With DFT-HSE06, we obtain for a (110) film of MgTiCuIn (about 11 Å thick, with Ga for the outermost In) a net magnetization of 0.30 μB/atom.
With DFT-r2SCAN, we obtain for the (110) surface of MnRu5Al4 [P4/mmm] (8.4 Å film) a net magnetization of 0.33 μB/atom.